Calculated properties

Task: estimate the PBEsol result for orthorhombic Ga2SSe2 in Imm2, No. 44 (remark: doubtful).
Answer: harmonic mean of the directional hole effective masses 1.012 mₑ

Q: What does PBEsol give for trigonal InB5P4As2 in P3m1, No. 156 (remark: doubtful: the cell is unstable against strain in DFT)?
A: The elastic modulus C11 is 273.2 GPa, the elastic modulus C12 is 61.34 GPa, the elastic modulus C13 is 14.83 GPa, the elastic modulus C33 is 73.12 GPa and the elastic modulus C44 is -15.86 GPa.

Q: What does r2SCAN give for triclinic Au4V3Nb5 in P1, No. 1?
A: The crystal density is 11.65 g/cm^3, the mean NN distance is 2.700 angstrom, the unit-cell edge length a is 5.168 angstrom, the b-axis lattice constant is 6.734 angstrom, the cell length c is 6.995 angstrom and the average nearest-neighbor distance around V (CN = 10) is 2.768 angstrom.

Q: What does PBEsol give for tetragonal FeCu2Cl4 in I-42m, No. 121?
A: The formation energy per atom is -0.54 eV atom⁻¹.

Q: What does PBEsol give for BaAu2SiTe3Se in P1 (-0.8% uniaxial strain along [100])?
A: The calculated electronic band gap is 0.24 eV.

Task: estimate the SCAN+rVV10 result for tetragonal SnAlAg2 in P4/mmm, No. 123.
Answer: cell volume per atom 18.6 Å³/atom

Q: What does TASK give for tetragonal AlIn2BN4 in I-4, No. 82 (under uniaxial strain of +2% in the [110] direction)?
A: The calculated electronic band gap is 2.10 eV.

Q: What does r²SCAN+D3(BJ)-ATM give for tetragonal SnMgK2S4 in I-42m, No. 121?
A: The effective mass of electrons is 0.46 mₑ.

Q: What does PBEsol give for rhombohedral TiMgN2 in R-3m, No. 166?
A: The cell volume per atom is 9.7 Å³/atom.

Task: estimate the r2SCAN result for Ti in P6/mmm (-1.5% uniaxial strain along [0001]).
Answer: average lateral strain 0.265 %

Task: estimate the PET-OMat-S (machine-learned potential) result for trigonal Mo2ZrSiC4 in P3m1, No. 156 (-1% isotropic strain within the (10-10) plane).
Answer: strain-induced change in total energy 2.200 meV per atom and mean in-plane stress (negative in compression) -2.682 GPa

Task: estimate the r2SCAN result for monoclinic BiHg3ClI2 in Pm, No. 6 (remark: without LO-TO splitting).
Answer: highest-frequency Γ mode without LO–TO splitting 192 cm⁻¹